- Si4Ge3C (space group P-43m): PET-OMat-S (machine-learned potential) energy of mixing ΔE_mix (reference states: SiC and SiGe, both in space group F-43m) 252.5 meV atom⁻¹
- Si2GeC (space group P-4m2): HSE (remark: doubtful: the cell and its end members may not have kept one structure) energy of mixing ΔE_mix (reference states: SiC and SiGe, both in space group F-43m) 468.9 meV atom⁻¹
- Si4GeC3 (space group P-43m): RPA@r²SCAN energy of mixing ΔE_mix (reference states: SiC and SiGe, both in space group F-43m) 414.3 meV atom⁻¹